DFT results

Compound; Space group; System; Method; Remark; Result
NiIrSe4; C2/m, #12; free-standing 2D crystal, 2 ML; LDA; -; E_vac − E_F 5.45 eV
(100) IrHfCa surface; P4/nmm, #129; t_film = 11.2 Å; TM; -; E_vac − E_F 3.34 eV
(110) AlNiCoTa surface; F-43m, #216; t_film = 6.3 Å; SOGGA; doubtful: it includes the strain energy of another functional's geometry; surface energy 2.37 J/m^2
Ti2S3; R-3, #148; Ru atom occupying a Ti lattice site (site 2 of 3), site fraction 1/12; r²SCAN; -; density of states within about 0.4 eV of the Fermi energy 0.580 states/eV per atom
La4TeSe2S5; P1, #1; -; r²SCAN; -; mean atomic volume 25.4 Å³/atom
Sn5Si3C4Ge4; Cm, #8; -; r²SCAN; -; "mean Si–neighbor distance (2 nearest neighbors) 1.921 Å; mean Sn–neighbor distance (2 nearest neighbors) 2.259 Å"
La4Ca2As3N2; I4/mmm, #139; neutral As antisite on the N site, 33-atom supercell; r²SCAN; -; density of states within about 0.4 eV of the Fermi energy 0.228 states/eV per atom
(10-10) IrTiSc surface; P-62m, #189; t_film = 9.4 Å; PET-MAD-S 1.6 (machine-learned potential); -; surface energy 2.18 J/m^2
(0001) Al2CoFe4 surface; R-3m, #166; t_film = 17.3 Å; HSE06; -; "density of states within about 0.2 eV of the Fermi energy 0.365 states/eV per atom; degree of spin polarisation around E_F -32.91 %; maximum atom-resolved spin moment 3.049 Bohr magnetons"
Ga2PdRu; P4/mmm, #123; -; r2SCAN+SOC; -; calculated E_gap 0.00 eV
(010) Sn3Pd2RhYLa2 surface; Amm2, #38; t_film = 19.6 Å; PBEsol; -; density of states within about 0.2 eV of the Fermi energy 0.544 states/eV per atom
InCu4Mg; F-43m, #216; -; HSEsol; -; density of states within about 0.4 eV of the Fermi energy 0.331 states/eV per atom